DFT results

## YMgPt2 (Fm-3m)
DFT (r2SCAN) results
flat-surface absorptance averaged over the solar spectrum: 24 %
plasmonic figure of merit −ε′/ε″ at 633 nm: 2.30
reflectance at 633 nm: 82 %
visible light transmittance of a film 10 nm thick: 53 %
polarization contrast in reflectance at 633 nm: 0 points
ratio of the second-largest to the largest principal plasma energy: 1

## Na6Li2Hg intermetallic (P4mm)
DFT (r2SCAN) results
flat-surface absorptance averaged over the solar spectrum: 9 %
plasmonic figure of merit −ε′/ε″ at 555 nm: 5.04
reflectance at 555 nm: 89 %
visible light transmittance of a film 10 nm thick: 69 %
polarization contrast in reflectance at 555 nm: 3 points
ratio of the second-largest to the largest principal plasma energy: 0.96

## Mg5Ga3Sn intermetallic (Amm2)
DFT (r2SCAN) results
flat-surface absorptance averaged over the solar spectrum: 30 %
plasmonic figure of merit −ε′/ε″ at 633 nm: 0.40
reflectance at 633 nm: 70 %
visible light transmittance of a film 10 nm thick: 12 %
polarization contrast in reflectance at 633 nm: 7 points
average interband ε_2 from 800 to 2500 nm: 48.2

## YRu2OsB2 (yttrium ruthenium osmium boride) (Cmmm)
DFT (r2SCAN) results
flat-surface absorptance averaged over the solar spectrum: 38 %
plasmonic figure of merit −ε′/ε″ at 633 nm: 0.46
reflectance at 633 nm: 59 %
visible light transmittance of a film 10 nm thick: 37 %
polarization contrast in reflectance at 633 nm: 7 points
average interband ε_2 from 800 to 2500 nm: 44.6